Within HSE, BaB4N5H [P21/c] is found to have a calculated band gap of 3.8 eV. The (0001) surface of Mo2N3 [P63/mmc] was studied in r2SCAN+rVV10, where its work function equals 7.1 eV.